Computed values

r²SCAN predicts that KNaSi2O5 [P21/c, no. 14] (300 K) has an a-axis lattice thermal conductivity of 3.3 W/(m K), a lattice thermal conductivity along [010] of 1.4 W/(m K) and a c-axis lattice thermal conductivity of 1.4 W/(m K).